According to r²SCAN, an In atom (bonded to 6 O and 1 H; to 6 O without the defect; 2.08 Å from the defect) at an O vacancy holding one H (charge -1; as H on metal; the missing O was bonded to 2 In, 1 Ga and 1 Zn; nearest metals In at 1.6 Å, In at 2.0 Å, Zn at 2.2 Å, Ga at 3.3 Å and Ga at 3.4 Å) in amorphous-phase InGaZnO₄ (remark: not checked against measurements; a learned potential made the glass; metals trap two of the electrons, and in HSE06 such forms are almost never as stable as charge +1; without the cell's charged background, about 0.2 eV higher per unit of positive charge; with the core hole its sign may differ) has an initial-state In 1s core-level shift (CLS) from the mean In binding energy in the defect-free film of 0.22 eV and an initial-state In 1s core-level binding energy shift relative to the same atom in the defect-free structure of 0.37 eV.